Task: estimate the r2SCAN+D3(BJ)-ATM result for the point defect $\mathrm{Bi_{S}}$ (site 5 of 6) in HgS$_6$Zn$_5$ (P3m1, trigonal) (1 in 24).
Answer: substitutional energy 3.83 eV

Q: What does DFT-r2SCAN give for CsNa$_2$S$_4$Ta (I$\bar{4}$2m, tetragonal)?
A: The calculated widest band gap in the vicinity of the Fermi level is 2.941 eV and the calculated energy of the lowest unoccupied state relative to the highest occupied state is 2.941 eV.